First-principles data

Task: estimate the r2SCAN ΔSCF on r2SCAN+rVV10 geometries result for a surface Hf atom (bonded to 7 O, and to F of the adsorbate; 3.8 Å below the adsorbate-free surface's top heavy atom) beside intact adsorbed F2 on amorphous HfO2 with 6.7 F per nm² (coverage 0.84 per nm²) (remark: its lab check passed, but had no case like this; one small patch, and a learned potential made the glass; the surface is metastable, as it has a lower form; partly dissociated, with a bond stretched by over 18%; its calibration, in a metal, may not carry over; at best metastable, as a reacted form is lower; less sure for a transition metal in a compound).
Answer: Hf 4f7/2 core-level binding energy (CLBE, from the surface's pre-adsorption vacuum level, aligned to one measured peak) 22.48 eV